Calculated properties

## tetragonal Cu₃Ga₄Se₈ [P4̄, #81]
r2SCAN meta-GGA results
bare plasma frequency ωpl: 1.82 eV
√⟨v_F²⟩: 2.47 ×10⁵ m/s
resistivity–mean free path product (ρλ): 39.1 ×10⁻¹⁶ Ω m²
plasma frequency along the direction where it is lowest: 1.62 eV
maximum plasma energy ħω_p: 1.90 eV
electrical resistivity times electron mean free path (ρ·λ) for transport along the best axis: 35.8 ×10⁻¹⁶ Ω m²

## trigonal Rb₃V₅O₁₄ [P31m, #157]
r2SCAN meta-GGA results
average volume of rubidium atoms by Bader partitioning: 25.5 Å3
average volume of vanadium atoms by Bader partitioning: 7.4 Å3
average volume of oxygen atoms by Bader partitioning: 16.6 Å3

## hexagonal Sr₃PtGa₃Ge₂ [P6̄2m, #189]
r2SCAN meta-GGA results
L* (CIELAB colour): 80
a* (CIELAB colour): -1
b* value: 7
C* (CIELAB color): 7

## BaDyFe4O7 [P1]
r2SCAN+U results
stiffness coefficient c44: 43.8 GPa
stiffness coefficient c55: 43.0 GPa
stiffness coefficient c66: 30.6 GPa
stiffness coefficient c14: 1.4 GPa
stiffness coefficient c15: 2.0 GPa
stiffness coefficient c16: -7.8 GPa

## orthorhombic SrRhAs₂ [Imm2, #44]
r2SCAN meta-GGA results
cell volume per atom: 22.2 A^3/atom

## orthorhombic Au₃Sb₂ [Ibam, #72], Mössbauer signal from 121Sb nuclei
r2SCAN meta-GGA results
isomer shift at Sb nuclei (InSb standard): -2.05 mm/s
Mössbauer quadrupole coupling of antimony: 3.13 mm/s
Sb-site Vzz: -7.13 ×10²¹ V/m²
Sb-site field-gradient asymmetry parameter: 0.20

## orthorhombic C₁₂H₈N₂O₄Zn [Fdd2, #43]
r2SCAN+rVV10 results
average net Bader charge per N atom: -1.35 e
average net Bader charge per H atom: 0.12 e
average net Bader charge per Zn atom: 1.33 e
average net Bader charge per C atom: 0.45 e
average net Bader charge per O atom: -1.25 e

## rhombohedral PaMo₆S₈ [R3̄, #148]
r2SCAN meta-GGA results
theoretical minimum direct band gap: 0.52 eV
theoretical fundamental gap including spin–orbit effects: 0.34 eV